PBE+D3(BJ) run on ruthenium diselenide (RuSe2) (P-3m1) finished: theoretical density = 7.618 g/cm^3, average nearest-neighbor distance = 2.482 Å, unit-cell parameter a = 3.536 Å, cell length c = 5.216 Å, shortest Ru–X distance (X any atom) = 2.482 Å; vs measured: RuSe2 (pyrite, Pa-3): density = 8.25 g/cm³
PBE+D3(BJ) run on CdZn5Se6 (Amm2) finished: theoretical density = 4.903 g/cm^3, average nearest-neighbor distance = 2.371 Å, unit-cell parameter a = 6.948 Å, unit-cell edge length b = 4.102 Å, cell length c = 21.70 Å, average first-shell bond length around the Se site = 2.377 Å
DFT-PBE run on NaLiSn4O6 (P-3m1) finished: theoretical density = 5.212 g/cm^3, average nearest-neighbor distance = 2.260 Å, unit-cell parameter a = 3.292 Å, avg. NN distance at the Sn site (6 neighbors) = 2.499 Å
PBE+D3(BJ) run on SnTiSe4 (P-3m1) finished: theoretical density = 5.925 g/cm^3, average nearest-neighbor distance = 2.673 Å, unit-cell parameter a = 3.645 Å, cell length c = 23.51 Å, avg. NN distance at the Ti site (6 neighbors) = 2.605 Å
DFT-PBEsol run on wurtzite zinc monosulfide finished: theoretical density = 4.221 g/cm^3, average nearest-neighbor distance = 2.317 Å, unit-cell parameter a = 3.778 Å, cell length c = 6.201 Å, avg. NN distance at the S site (4 neighbors) = 2.318 Å; vs measured: density = 4.09 g/cm³ (wurtzite 2H, X-ray density), a = 3.82, c = 6.26 Å (wurtzite 2H, synthetic)
DFT (r2SCAN) run on Sr2PbNbO6 (I4/m) finished: theoretical density = 6.529 g/cm^3, average nearest-neighbor distance = 2.139 Å, unit-cell parameter a = 5.834 Å, cell length c = 8.539 Å, shortest Pb–X distance (X any atom) = 2.283 Å
DFT-PBEsol run on RuCu3 (Cmmm) finished: theoretical density = 10.04 g/cm^3, average nearest-neighbor distance = 2.471 Å, unit-cell parameter a = 5.226 Å, unit-cell edge length b = 7.473 Å, cell length c = 2.471 Å, avg. NN distance at the Ru site (12 neighbors) = 2.576 Å
DFT-PBEsol run on AgAu4In (P-6m2) finished: theoretical density = 15.74 g/cm^3, average nearest-neighbor distance = 2.727 Å, unit-cell parameter a = 4.677 Å, cell length c = 5.627 Å, average first-shell bond length around the Au site = 2.966 Å
DFT-PBEsol run on beta-Si3N4 (P63/m) finished: theoretical density = 3.179 g/cm^3, average nearest-neighbor distance = 1.736 Å, unit-cell parameter a = 7.625 Å, cell length c = 2.910 Å, avg. NN distance at the Si site (4 neighbors) = 1.738 Å; vs measured: density = 3.2 g/cm³ (β, whisker), a = 7.606 Å (β)
DFT-PBE run on Ba2SnZrO6 (P4/mmm) finished: theoretical density = 6.460 g/cm^3, average nearest-neighbor distance = 2.275 Å, unit-cell parameter a = 5.939 Å, cell length c = 4.231 Å, avg. NN distance at the Zr site (6 neighbors) = 2.109 Å
PBE+D3(BJ) run on WReSeTe3 (Pm) finished: theoretical density = 9.840 g/cm^3, average nearest-neighbor distance = 2.664 Å, unit-cell parameter a = 6.128 Å, unit-cell edge length b = 3.379 Å, cell length c = 13.58 Å, cell angle beta (conventional cell) = 93.06 degrees
DFT-PBEsol run on WAl3 (I4/mmm) finished: theoretical density = 7.389 g/cm^3, average nearest-neighbor distance = 2.692 Å, unit-cell parameter a = 3.807 Å, cell length c = 8.210 Å, avg. NN distance at the W site (12 neighbors) = 2.764 Å